According to DFT-r2SCAN, orthorhombic CuGeAsTe (Pca21) has a formation energy from the elements of -0.07 eV per atom.

At the r2SCAN+rVV10 level, tetragonal ThCr2Si2C (P4/mmm) shows a formation energy from the elements of -0.47 eV per atom.